Zr(OH)2Cl2···H2O precursor complex on the gas-phase protolysis pathway to Zr(OH)3Cl + HCl, singlet; ωB97X-D3(BJ); Zr–Cl distance (bond broken in the reaction): 2.41 Å; MBO of the Zr–Cl bond that breaks in the reaction: 0.88; H–O distance (bond broken in the reaction): 0.97 Å; MBO of the H–O bond that breaks in the reaction: 0.95; zirconium–oxygen distance for the bond that the reaction forms: 2.38 Å; bond order (Mayer) of the Zr–O bond formed on going from reactants to products: 0.30